DFT results

Calculations on the reaction [CH3O3S]* + MoCl5 → Cl* + [CH3O3S]MoCl4 at a full inhibitor layer of methanesulfonic acid (bound by MeSO3H + NH2* → CH3SO3* + NH3; 3.4 per nm²) on amorphous Si3N4 with 4.3 NH2 and 4.3 NH per nm² (1.16 nm² cell, gas at 10 Pa) with transition-state theory on rev-vdW-DF2//r2SCAN+rVV10 (remark: not checked against measurements; its edge-sharing tetrahedra may be unusually reactive; one patch of a glass that a learned potential made; the slab has a lower form; with estimated vibrations) yield a log10 of the rate constant of the reaction from the adsorbed state in s⁻¹ (400 °C) of -3.2.
With transition-state theory on HSE06-D3(BJ)//r2SCAN+rVV10, we obtain for the reaction O-H* + AlMe2(OiPr) → O-AlMe2* + iPrOH (AlMe2(OiPr) = isopropoxodimethylaluminium) at a full inhibitor layer of acetylacetone (enol) (bound by Hacac + OH* → C5H7O2* + H2O; 3.6 per nm²) on amorphous Al2O3 with 7.2 OH per nm² (1.11 nm² cell, gas at 10 Pa) (remark: not checked against measurements; one patch of a glass that a learned potential made; the slab has a lower form; with estimated vibrations) a log10 of the rate constant of the reaction from the adsorbed state in s⁻¹ (250 °C) of -8.2.
With transition-state theory on ωB97M-V//r2SCAN+rVV10, we obtain for the reaction [C6H5N]H* + Hf(NMe2)4 → [C6H5N]Hf(NMe2)3* + HNMe2 (Hf(NMe2)4 = tetrakis(dimethylamido)hafnium) at a full inhibitor layer of aniline (bound by aniline + OH* → C6H6N* + H2O; 4.2 per nm²), less one molecule per cell, on a-HfO2 (6.7 OH/nm²) (1.19 nm² periodic slab, gas held at 10 Pa) (remark: not checked against measurements; one patch of a glass that a learned potential made; with estimated vibrations) a log10 of the rate constant of the reaction from the adsorbed state in s⁻¹ (250 °C) of -4.3.
With transition-state theory on optB88-vdW//r2SCAN+rVV10, we obtain for the reaction HfCp(NMe2)3 → Hf(C5H5)(NMe2)2* + NMe2* (HfCp(NMe2)3 = (cyclopentadienyl)tris(dimethylamido)hafnium) at a full inhibitor layer of pyrrole (bound by pyrrole → C4H4N* + ½ H2; 4.7 per nm²), less one molecule per cell, on bare W(110) slab (1.48 nm² periodic slab, gas held at 10 Pa) (remark: not checked against measurements; from a constrained structure, not a true saddle; the inhibitors move aside, over an unknown barrier; with estimated vibrations) a log10 of the rate constant of the reaction from the adsorbed state in s⁻¹ (250 °C) of -15.7.
With transition-state theory on HSE06-D3(BJ)//r2SCAN+rVV10, we obtain for the reaction O-H* + Hf(NMe2)4 → O-Hf(NMe2)3* + HNMe2 (Hf(NMe2)4 = tetrakis(dimethylamido)hafnium) at a full inhibitor layer of aniline (bound by aniline + OH* → C6H6N* + H2O; 3.6 per nm²), less one molecule per cell, on model of the native oxide film on cobalt, wurtzite CoO(0001) with bridging OH at a surface density of 5.7 nm⁻² (1.40 nm² periodic slab, gas held at 10 Pa) (remark: not checked against measurements; the reference layer relaxed to a lower form; with estimated vibrations) a log10 of the rate constant of the reaction from the adsorbed state in s⁻¹ (250 °C) of -2.1.
Calculations on the reaction [C4H7O]* + Mo(NtBu)2(NMe2)2 → NMe2* + [C4H7O]Mo(NtBu)2(NMe2)* (Mo(NtBu)2(NMe2)2 = bis(tert-butylimido)bis(dimethylamido)molybdenum) at a full inhibitor layer of butanal (bound by butanal → C4H7O* + ½ H2; 5.9 per nm²) on bare Mo(110) slab (1.54 nm² periodic slab, gas held at 10 Pa) with transition-state theory on optB88-vdW//r2SCAN+rVV10 (remark: not checked against measurements; a structure isn't fully relaxed; from a constrained structure, not a true saddle; with estimated vibrations) yield a log10 of the rate constant of the reaction from the adsorbed state in s⁻¹ (250 °C) of -46.2.
Calculations on the reaction O-[C3H9Si]* + Ru(EtCp)(dmpd) → O-Ru(EtCp)* + [C3H9Si]dmpd (Ru(EtCp)(dmpd) = (2,4-dimethylpentadienyl)(ethylcyclopentadienyl)ruthenium) at a full inhibitor layer of (dimethylamino)trimethylsilane (bound by SiMe3(NMe2) + H* → SiC3H9* + C2H7N; 2.8 per nm²), less one molecule per cell, on amorphous SiO2 with 4.1 OH per nm² (1.45 nm² cell, gas at 10 Pa) with transition-state theory on ωB97M-V//r2SCAN+rVV10 (remark: not checked against measurements; a higher saddle may lie on the way; from a constrained structure, not a true saddle; one patch of a glass that a learned potential made; the slab has a lower form; with estimated vibrations) yield a log10 of the rate constant of the reaction from the adsorbed state in s⁻¹ (250 °C) of -13.6.
With transition-state theory on rev-vdW-DF2//r2SCAN+rVV10, we obtain for the reaction Ru(tmm)(CO)3 → Ru(tmm)(CO)2* + CO* (Ru(tmm)(CO)3 = tricarbonyl(trimethylenemethane)ruthenium) at a full inhibitor layer of acetylacetone (enol) (bound by Hacac → C5H7O2* + H*; 2.6 per nm²) on bare C54-TiSi2(001) (1.57 nm² cell, gas at 10 Pa) (remark: not checked against measurements; a higher saddle may lie on the way; from a constrained structure, not a true saddle; the inhibitors move aside, over an unknown barrier; the slab has a lower form; with estimated vibrations) a log10 of the rate constant of the reaction from the adsorbed state in s⁻¹ (250 °C) of -11.8.